* V₉Te₂Se₆ [No. 1]: BEEF-vdW (remark: doubtful: it includes the strain energy of another functional's geometry) energy of mixing ΔE_mix (reference states: V₉Se₈ and V₉Te₈, both in space group P1) 21.96 meV atom⁻¹